Simulation summary

formula, symmetry, system, observed, method, remark, EA [eV]
InSnBr3, R3c, "(11-20) surface, 4.0 Å film", -, HSE06, -, 2.5
La2LuScO6, P-6m2, "(11-20) surface, 5.6 Å film", -, PBEsol, -, 1.7
Ga2AlN2As, Imm2, "(100) surface, 3.4 Å film", -, HSE03, doubtful: this k-mesh is coarse for a metal, 3.5
(110) ZnTe surface, -, slab thickness = 8.6 Å, "ZnTe (zincblende, F-43m): electron affinity = 3.53 eV (300 K)", PBEsol, -, 3.3
TiGa2F8, C2/m, "(010) surface, 10.3 Å film", -, LDA, -, 5.6
(100) trirutile WNbLiO6 surface, -, slab thickness = 4.7 Å, -, HSE06, -, 3.7
BiSeBr, No. 186, "atomically thin sheet, 4 monolayers", -, MS2, doubtful, 5.9
(110) TiWO4 surface, No. 109, slab thickness = 4.7 Å, -, HSE12, doubtful, 4.9